First-principles data

Compound  Space group  Case  Functional  Remark  Result
ZrHfO4  #7  Al–Ta defect pair (Al_Hf–Ta_Hf), polar orthorhombic phase, Hf and Zr in alternate (001) planes, charge -1, spin 1/2, about C1 symmetry, nucleus: Zr with 7 O at 2.08 to 2.29 Å, 3.39 Å from the atom with the most spin  HSE06 hybrid DFT  hardly checked against measurements for such a metal; the isotropic part lacks core polarization  axial ⁹¹Zr hyperfine coupling b (A∥ = a + 2b) 0.62 MHz
MgO  -  O vacancy (V_O), total spin moment of 0 μB in the +2 charge state and 1 μB in the +1 charge state  r2SCAN meta-GGA  such values missed their lab check  emission width at 0 K (electron capture at charge +2) 0.69 eV
gallium zinc oxide (amorphous, 5 Ga per 1 Zn)  -  Zn atom (bonded to 4 O; 3.75 Å from the defect) at interstitial H (charge -1; as a hydroxyl; nearest metals Ga at 2.5 Å, Zn at 2.5 Å, Ga at 2.6 Å, Ga at 2.7 Å and Ga at 2.9 Å)  LAK on r2SCAN geometries  such values missed their lab check; a learned potential made the glass; metals trap two of the electrons  quadrupole coupling C_Q of ⁶⁷Zn -22.2 MHz
CH3-precovered (7.8 nm⁻²), Si-terminated NbSi2(10-12) with adsorbed SiH2I  -  in-plane cell area 1.53 nm²  r2SCAN+rVV10//rev-vdW-DF2  the same calculation in rev-vdW-DF2 missed its lab check on clean surfaces; the surface itself rearranges; an adsorbed state may be short-lived; may include a further rebuilding of the surface  formation energy (against SiH4(g), HI(g) and H2(g)) -0.98 eV
the gas-phase ligand exchange RuHF4 + AlH3 → RuH2F3 + AlH2F  -  -  CCSD(T)//ωB97X-D3(BJ) (ωB97X-V for some structures)  not checked against measurements; the saddle lies below the separated products; part of the path wasn't followed, so the barrier may be higher; its basis overbinds saddles with such heavy atoms, so the barrier is probably too low  transition-state enthalpy at 298 K (relative to the separated reactants, quartet path) -140.3 kJ/mol
fluorinated (-111) surface of monoclinic HfO2 with 18.3 F atoms per nm²  -  ligand transfer F* + B(OCH3)3 → OCH3* + BF(OCH3)2, which hands OCH3 to a top Hf atom (originally bonded to 5 F and 3 O), surface area of 1.31 nm² per cell  r2SCAN+rVV10  other bonds change too; the product has a lower form; the starting site has a lower form; the surface is metastable, as it has a lower form  length of the new O-Hf bond in the product 1.88 Å
the gas-phase silylation RhCl3 + SiHCl3 → Rh(SiCl3)Cl2 + HCl  -  -  PBE0-D3(BJ)//ωB97X-D3(BJ)  not checked against measurements; a ground state's spin is unsure  reaction enthalpy at 298 K -87.9 kJ/mol
borosilicate glass with four B to 15 Si (modelled as Si30B8O72)  -  reaction Si-O + H2 → Si-H + H-O of one molecule with one Si-O bond, at one 1.62 Å bond picked as typical, with the attacked Si bonded to 4 O, and the leaving O to 2 Si at an angle of 136° to the bond  rev-vdW-DF2 on r2SCAN+rVV10 geometries  barely checked against measurements; the glass is a bond-switching model; probably about 0.2 eV too low, to judge by coupled cluster on molecules  transition-state energy (relative to the free gas and the empty glass) 2.63 eV; activation barrier (from the molecule's lowest state beside the bond) 2.48 eV
reaction [Ir(H2O)6]³⁺ + C2H2N3⁻ ⇌ [Ir(C2H3N3)(OH)(H2O)4]²⁺ + H2O in aqueous solution  -  ligand, in any protonation state: 1,2,4-triazole  r2SCAN-D4/SMD//B3LYP-D4 with 12 explicit outer waters  the same calculation in ωB97M-V/SMD missed its lab check; the method's mean absolute error on like measurements is 2.9 log units  log10 of the binding constant at 25 °C 20.2
polar orthorhombic (Pca21) HfO2 with In on 6.25% of the cation sites and compensating vacancies on 1.56% of the O sites  -  clamped to the polar phase's (001) plane at 0% biaxial strain, in its own lowest orientation, one quasi-random Hf30In2O63 cell  r2SCAN+rVV10  -  mean Bader charge of In 2.01 e; mean Bader charge of Hf 2.73 e; mean Bader charge of O -1.36 e
monoclinic ZrO2  P21/c  Ge on Zr's site next to Nb on Zr's site, charge 0, spin 1/2, about C1 symmetry, nucleus: Zr with 7 O at 2.05 to 2.28 Å, 3.65 Å from the atom with the most spin  PBEsol on HSE06 geometries  not checked against measurements; this charge is never the stable one  quadrupole coupling eQVzz/h of ⁹¹Zr -19.5 MHz
AlEt3 adsorbed on hydroxylated bixbyite In2O3(111), with 3.4 bridging OH per nm²  -  molecularly adsorbed at 0.56 per nm²  rev-vdW-DF2//r2SCAN+rVV10  not checked against measurements; counts from the monomer, though the vapour can be largely dimers; at best metastable, as a reacted form is lower in r2SCAN+rVV10  adsorption energy (negative if bound) -1.81 eV
HfO2/SiO2 on Si(001)  -  interstitial H (charge -1; 0.9 Å into the Si from the Si/SiO2 interface at the channel's upper face; nearest its centre are H at 0.0 Å, Si at 1.6 Å and O at 2.3 Å) in a stack  PBEsol on HSE06 geometries  atoms' shifts narrowly missed their lab check; one small model of the interface  initial-state Si 2p binding-energy shift caused by the defect (one atom 1.6 Å from the defect's centre) -0.90 eV; initial-state O 1s binding-energy shift caused by the defect (one atom 2.3 Å from the defect's centre) -0.90 eV; initial-state O 1s binding-energy shift caused by the defect (one atom 2.5 Å from the defect's centre) -0.39 eV; initial-state Si 2p binding-energy shift caused by the defect (one atom 2.7 Å from the defect's centre, the 3rd highest in value of 3 sorts there) -0.67 eV; initial-state Si 2p binding-energy shift caused by the defect (one atom 2.7 Å from the defect's centre, the 2nd highest in value of 3 sorts there) -0.59 eV; initial-state Si 2p binding-energy shift caused by the defect (one atom 2.7 Å from the defect's centre, the highest in value of 3 sorts there) -0.29 eV
reaction of adsorbed H2 with adsorbed O to give adsorbed OH and adsorbed H on the Si-terminated (110) surface of Mo5Si3  -  -  r2SCAN+rVV10//rev-vdW-DF2  not checked against measurements  reaction energy (each species adsorbed separately) -0.42 eV
amorphous Ga-Zn oxide (Ga:Zn = 1:5)  -  Zn atom (bonded to 4 O; 3.09 Å from the defect) at an O vacancy (charge +2; the missing O was bonded to 4 Zn; nearest metals Zn at 1.6 Å, Zn at 1.9 Å, Zn at 2.2 Å, Zn at 2.5 Å and Zn at 3.1 Å)  HSE06 on r2SCAN geometries  such values missed their lab check; a learned potential made the glass; includes a lasting rearrangement of the glass  quadrupole coupling C_Q of ⁶⁷Zn 39.4 MHz
individual Y atom on the (110) surface of Ta  -  -  transition-state theory on RPBE with r2SCAN+rVV10's prefactor  the same calculation in r2SCAN+rVV10 missed its lab check on barriers; only a scale, as the barrier is under 3 kT  rate per path of hopping in the easiest direction (250 °C) 1.2e+11 s⁻¹; rate per path of hopping in the easiest direction (400 °C) 2e+11 s⁻¹
NbN(100), bare before modification, with each of 2.6 N per nm² replaced by 3 F  -  reaction N(surface) + 3 HF(g) → 3 F(surface) + NH3(g), surface area of 0.78 nm² per cell  RPBE//r2SCAN+rVV10  not checked against measurements  mean reaction energy (from zero up to this coverage) -2.96 eV; mean reaction energy (from 1.3 per nm² up to this coverage) -2.40 eV
Zn4SeS3  #215  Ge substituting for S (Ge_S), alloy with ordered site occupancies  DD-RSH-CAM  a further charge may be stable  highest stable charge 4 e; lowest stable charge -2 e
elementary step Al(CH3)2ClF* → Al(CH3)ClF* + CH3* on RuAl(110) with mixed Al/Ru termination  -  -  r2SCAN+rVV10//rev-vdW-DF2  this method puts whole depositions too far uphill; an adsorbate has partly split; the slab's lower magnetic state isn't used  reaction energy (each species adsorbed separately) -0.63 eV
gaseous ReO3Me  -  name: methyltrioxorhenium  binary-encounter-Bethe (BEB) theory on G0W0 levels//ωB97X-D3(BJ)  not checked against measurements  electron-impact ionization rate coefficient (Maxwellian electrons, kT = 2 eV) 1.1e-16 m³/s; electron-impact ionization rate coefficient (Maxwellian electrons, kT = 3 eV) 1.3e-15 m³/s; electron-impact ionization rate coefficient (Maxwellian electrons, kT = 5 eV) 1.1e-14 m³/s; electron-impact ionization rate coefficient (Maxwellian electrons, kT = 10 eV) 6.7e-14 m³/s
scission of the Si-N bond of SiF3-N(SiH3)2 (a Si3N4 model cluster) by OH⁻ in aqueous solution  -  6 additional explicit water molecules, 1 M etchant, associative pathway, not the lowest path found  ωB97M-V/SMD//B3LYP-D4  this method missed its lab check; rough, as a constrained structure stands in for a saddle; ωB97M-V's Si-N barriers are far below those from measured etch rates  Gibbs energy barrier at 25 °C (largest rise from the reactants or any minimum reached first) 81.3 kJ/mol
amorphous 2:1:2 indium-gallium-zinc oxide  -  O atom (bonded to 2 In, 1 Ga and 1 Zn; 2.91 Å from the defect) at an O vacancy (charge 0; the missing O was bonded to 1 In, 1 Ga and 1 Zn; nearest metals Ga at 1.6 Å, In at 1.6 Å, Zn at 2.0 Å, In at 3.3 Å and Zn at 3.4 Å)  r2SCAN meta-GGA  such values missed their lab check; a learned potential made the glass  quadrupole coupling C_Q of ¹⁷O 2.30 MHz; field-gradient asymmetry η 0.30
aqueous cleavage of the Ge-Ge bond of Ge(OGeH3)(GeH3)2-GeH3 (a cluster model of germanium under its native oxide) by F⁻  -  microsolvated by 3 additional H2O, c(etchant) = 1 mol/L, direct path without an adduct  PBE0-D3(BJ)/SMD//B3LYP-D4  this method missed its lab check; ωB97M-V's barriers for Ge and SiGe are far above those from measured etch rates  Gibbs energy barrier at 25 °C (largest rise from the reactants or any minimum reached first) 143.4 kJ/mol; log10 of the Eyring rate per bond in s⁻¹ (25 °C, 1 mol/L of etchant) -12.3
Ga_As centre near the interface of Al2O3-capped In0.5Ga0.5As(110)  -  9.1 Å into the In0.5Ga0.5As from interface 2, the lower (110) face of In0.5Ga0.5As against Al2O3, at a site bonded to 2 Ga + 2 In, Fermi level at the VBM of In0.5Ga0.5As, against α-Ga and grey As  HISS  one site in one model; a hybrid's energy for a metal is a doubtful reference; not checked against measurements  formation energy (charge +2) 2.66 eV; formation energy (charge +1) 2.48 eV; formation energy (charge 0) 2.52 eV; formation energy (charge -1) 3.02 eV; formation energy (charge -2) 3.78 eV